Calculations on cubic Au1 N1 Zr3 in Pm-3m with r²SCAN yield a per-atom electron population of the occupied Zr(4d) states of 2.9, a Zr 4d-band center vs. E_F (occupied states) of -2.44 eV, a per-atom electron population of the occupied Au(5d) states of 9.5, an Au 5d-band center vs. E_F (occupied states) of -4.91 eV, a per-atom electron population of the occupied N(2p) states of 4.1 and a N 2p-band center vs. E_F (occupied states) of -5.27 eV.
Calculations on orthorhombic Ca4 Rh1 Zn3 in Pmm2 with r²SCAN yield a per-atom electron population of the occupied Rh(4d) states of 9.1, a Rh 4d-band center vs. E_F (occupied states) of -1.82 eV, a per-atom electron population of the occupied Zn(3d) states of 10 and a Zn 3d-band center vs. E_F (occupied states) of -7.34 eV.
Calculations on rhombohedral In1 Ni8 Zr3 in R3m with r²SCAN yield a per-atom electron population of the occupied Zr(4d) states of 3.2, a Zr 4d-band center vs. E_F (occupied states) of -2.77 eV, a per-atom electron population of the occupied Ni(3d) states of 8.8, a Ni 3d-band center vs. E_F (occupied states) of -2.19 eV, a per-atom electron population of the occupied In(5s) states of 1.2 and an In 5s-band center vs. E_F (occupied states) of -6.79 eV.
With r²SCAN, we obtain for rhombohedral Al1 O6 Pd1 Sr2 in R-3m a per-atom electron population of the occupied Pd(4d) states of 7.7, a Pd 4d-band center vs. E_F (occupied states) of -4.61 eV, a per-atom electron population of the occupied Al(3p) states of 0.6, an Al 3p-band center vs. E_F (occupied states) of -4.08 eV, a per-atom electron population of the occupied O(2p) states of 5.1 and an O 2p-band center vs. E_F (occupied states) of -2.50 eV.
Calculations on cubic Ga1 Hf1 Ni1 Pt1 in F-43m with r²SCAN yield a per-atom electron population of the occupied Ga(4s) states of 1.2, a Ga 4s-band center vs. E_F (occupied states) of -7.68 eV, a per-atom electron population of the occupied Ga(4p) states of 2.6 and a Ga 4p-band center vs. E_F (occupied states) of -4.00 eV.
With r²SCAN, we obtain for hexagonal Cl1 La3 N2 in P6_3/mmc a per-atom electron population of the occupied Cl(3p) states of 5.4 and a Cl 3p-band center vs. E_F (occupied states) of -6.99 eV.
With r2SCAN+rVV10, we obtain for tetragonal Br4 Hg1 Sr1 in I4_1/a a per-atom electron population of the occupied Hg(5d) states of 10, an occupied Hg 5d band center relative to the valence band maximum of -5.35 eV, a per-atom electron population of the occupied Br(4p) states of 5.7 and an occupied Br 4p band center relative to the valence band maximum of -1.21 eV.
Calculations on orthorhombic Ac3 N2 Sb1 in Cmcm with r2SCAN+rVV10 yield a per-atom electron population of the occupied Sb(5p) states of 3.8, an occupied Sb 5p band center relative to the valence band maximum of -0.89 eV, a per-atom electron population of the occupied N(2p) states of 3.7 and an occupied N 2p band center relative to the valence band maximum of -1.65 eV.